First-principles data

Within r2SCAN meta-GGA, ZrNb2C2 (R-3m) is found to have a compression modulus of 227 GPa. The (101) surface of Y2Pt4Ga3 (Cmce) was studied in r2SCAN meta-GGA, where its surface energy γ equals 1.33 J m⁻². Within r2SCAN meta-GGA, the Bi3AsSe3 (001) surface (No. 11) is found to have an ionisation energy of 5.16 eV. Ag2AlBSe4 (No. 82) was studied in HSE06 with spin-orbit coupling where it matters, at 300 K, where its hole density-of-states effective mass (HSE06) equals 1.61 m0.